At the PBEsol level, a (10-10) slab of hexagonal NbCrGe (niobium chromium germanide) in P-62m, No. 189 (17.4 Å slab) (remark: doubtful) shows a mean distance to the nearest neighbour of 2.494 Å, a distance between the film's outermost nuclei of 15.84 Å and a shortest distance between two atoms of 2.359 Å.
At the PBE+D3(BJ) level, Se substituting for Cl in CaCl2 in R-3m (1 in 32) shows a substitution energy of 3.61 eV.
At the PBE level, the (010) surface of GaAl3 in C2/m (5.8 Å film) shows a work function of 4.19 eV.
According to LDA, the neutral H_i defect in monoclinic MoS4Te4W3 in Pm, No. 6 (24-atom supercell, referenced to the pure elements) (remark: doubtful: it includes the strain energy of another functional's geometry) has a defect formation energy of 0.48 eV.
At the LDA level, the (10-10) surface of PtCuSn2 in P-3m1 (3.5 Å film) shows a mean distance to the nearest neighbour of 2.579 Å, a distance between the film's outermost nuclei of 1.851 Å and a shortest distance between two atoms of 2.572 Å.
According to optB86b-vdW, a (010) slab of orthorhombic ordered Zr0.5Ti0.5N in Pmmn, No. 59 (4.5 Å slab) (remark: doubtful: it includes the strain energy of another functional's geometry) has a surface energy of 1.71 J/m².
At the r²SCAN level, YAl2GaN4 in P2/m shows a hole mass (harmonic mean over directions) of 0.460 m_e.
According to PBEsol, a (010) slab of monoclinic C3Si5 in Cm, No. 8 (4.8 Å slab) has a surface energy of 1.28 J/m².
At the PBEsol level, the In_Si defect in CaF2-type NiSi2 (1 in every 16 substituted) shows a substitution energy of 1.09 eV.
According to PBEsol, the (10-10) surface of hcp Pd in P63/mmc (11.8 Å film) has a mean distance to the nearest neighbour of 2.683 Å, a distance between the film's outermost nuclei of 9.723 Å and a shortest distance between two atoms of 2.674 Å.
According to RPBE, the neutral V_Na defect (site 3 of 4) in monoclinic BrCl5Na6 in P2/m, No. 10 (24-atom supercell, referenced to the pure elements) (remark: doubtful: it includes the strain energy of another functional's geometry) has a defect formation energy of 4.43 eV.
According to PBEsol, a (0001) slab of corundum-type In2O3 in R-3c, No. 167 (14.5 Å slab) has an ionization potential of 6.39 eV. When In2O3 (Ia-3) is measured, the ionisation energy is 8.15 eV.
According to LDA, the Sb_Se defect (site 2 of 3) in trigonal ordered MoS0.5Se1.5 in P3m1, No. 156 (1 in every 12 substituted) (remark: doubtful) has a net spin moment of the cell of 0.246 μB and a largest spin moment on one atom of 0.027 μB.
According to LDA, the (010) surface of La3LuO6 in Cm (3.8 Å film) has an ionization potential of 4.42 eV.
At the PBEsol level, wurtzite CdSe shows a lattice constant a of 4.296 Å, a lattice constant c of 7.013 Å, a density of 5.672 g/cm³, a mean distance to the nearest neighbour of 2.629 Å and a shortest distance between two atoms of 2.629 Å. In experiments on it, a = 4.3, c = 7.011 Å (hexagonal, 297 K) and the density is 5.66 g/cm³ (cadmoselite, wurtzite type, X-ray density).
At the MACE-MPA-0 (machine-learned potential) level, the neutral V_La defect in monoclinic LaYO3 (lanthanum yttrium oxide) in P2/m, No. 10 (30-atom supercell, referenced to the pure elements) shows a defect formation energy of 9.59 eV.
According to PBEsol, Se substituting for F in rutile MnF2 in P42/mnm (1 in 16) (remark: doubtful) has a change in volume per atom of 3.141 %.
According to HSE06@PBE, a (010) slab of monoclinic Li2GaAlO4 (lithium gallium aluminum oxide) in C2/m, No. 12 (4.3 Å slab) has a calculated band gap of 3.68 eV.
At the PET-OMat-S (machine-learned potential) level, a (111) slab of Ge (hydrogen-terminated film, 16.6 Å thick) shows a surface energy relative to the bulk and H2 molecules of 0.227 J/m².
At the LDA level, a freestanding sheet of monoclinic ordered InSe0.5S0.5 in C2/m, No. 12 (2L) shows a cleavage energy of 0.52 J/m².
At the r2SCAN+D3(BJ) level, a freestanding sheet of monoclinic ordered MoS1.5Se0.5 in P2_1/m, No. 11 (2L) shows an ionization potential of 5.21 eV.
According to PBE+rVV10L+U, a freestanding sheet of BrCrO has a largest spin moment on one atom of 3.081 μB.
According to HSE06, the (110) surface of InAlN2 in I-42d (6.6 Å film) has an electron affinity of 3.77 eV.
At the SevenNet-l3i5 (machine-learned potential) level, the Cl_O defect in sinoite (N2OSi2) (1 in every 6 substituted) shows a substitution energy of 4.20 eV.